Calculated properties

HSE06 + one-dimensional multiphonon theory gives yttrium incorporated on the hafnium sublattice neighboring an oxygen vacancy defect in m-HfO₂ (O site in a shell of 3 Hf, mean radius 2.08 Å, charge states -1 and -2 with net moments of 0 μB and 1 μB respectively) (remark: the pair isn't bound at some charges; such values missed their lab check badly, and real capture can be far faster) a direct multiphonon capture cross-section at 300 K (electron capture at charge -1) of 1e-18 cm², a direct multiphonon capture cross-section at 150 K (electron capture at charge -1) of 3.3e-20 cm², a direct multiphonon capture cross-section at 450 K (electron capture at charge -1) of 5.5e-18 cm², a direct multiphonon capture coefficient at 300 K (electron capture at charge -1) of 9.6e-12 cm³/s and an activation energy of the capture cross-section near 300 K (electron capture at charge -1) of 0.12 eV. r2SCAN+rVV10 gives an isolated slab with 12 metal-atom layers built from bulk antipolar Pbca ZrO₂ in the (210) orientation (10.1 x 5.3 x 5.1 Å reference cell for hkl, uncovered surfaces) (remark: not checked against measurements) a mean bond length in cation layer 1 (counted from the surface, mean of both faces) of 2.076 Å, a mean bond length in cation layer 2 (counted from the surface, mean of both faces) of 2.146 Å, a mean bond length in cation layer 3 (counted from the surface, mean of both faces) of 2.146 Å, a mean bond length in cation layer 4 (counted from the surface, mean of both faces) of 2.150 Å, a mean bond length in cation layer 5 (counted from the surface, mean of both faces) of 2.151 Å and a mean bond length in cation layer 6 (counted from the surface, mean of both faces) of 2.151 Å.